Task: estimate the r²SCAN result for Lu6Co7Ni5 (R-3m).
Answer: ΔHf -0.30 eV/atom